Br₃MnTl (space group Pm3̄m), on the lattice of TlMnCl3
functional: DFT-PBEsol
hole eff. mass (directional harmonic avg.): 0.551 m_e
maximum spin magnetic moment on a single atom: 4.010 μB

LaO₇Si₂Y (space group C2/c), C2 order with 33% unlike pairs
functional: MGGAC
remark: doubtful
hole eff. mass (directional harmonic avg.): 2.192 m_e

Mg₂MnSe₃ (space group Imm2), at 1 GPa
functional: MS2
remark: doubtful
hole eff. mass (directional harmonic avg.): 0.525 m_e

Al₃Ga₃S₆Se₂Te (space group Cm), +2% biaxial strain in the (001) plane
functional: TASK
hole eff. mass (directional harmonic avg.): 0.885 m_e

InAl3STe5 (space group Cm)
functional: DFT (r2SCAN)
hole eff. mass (directional harmonic avg.): 0.505 m_e

Al₅As₂BNP₃ (space group Pm)
functional: DFT (r2SCAN)
hole eff. mass (directional harmonic avg.): 0.390 m_e
G_VRH: 57.84 GPa
E_VRH: 144.9 GPa
Hill-averaged Poisson ratio: 0.253
polycrystalline P-wave velocity: 7.452 km/s

alpha-carbon tetrafluoride, at 1.5 GPa
functional: r2SCAN+D3(BJ)
remark: doubtful
hole eff. mass (directional harmonic avg.): 6.693 m_e

cubic CsPbF3 (space group Pm-3m)
functional: DFT (r2SCAN)
hole eff. mass (directional harmonic avg.): 0.358 m_e